GaMg₂ [Cmcm]
functional: r2SCAN meta-GGA
N(E_F): 0.34 per eV per atom

Au₁₂TiMg₃ [P4/mmm]
functional: r2SCAN meta-GGA
N(E_F): 0.45 per eV per atom

CuCoSe4 [P21/c]
functional: r2SCAN meta-GGA
N(E_F): 0.34 per eV per atom

InMg₂Sr₆ [Fmmm]
functional: r2SCAN meta-GGA
N(E_F): 0.86 per eV per atom